Compound; Symmetry; Case; Theory; Mean radial displacement of the defect's first coordination shell (positive outward) [Å]; Maximum change in position of a host atom [Å]
TiVO4; Cmmm; neutral Ti vacancy, under +1% of biaxial strain in the (001) plane ({001} on the underlying tetragonal axes), 24-atom cell; GGA-PBE; 0.204; 0.274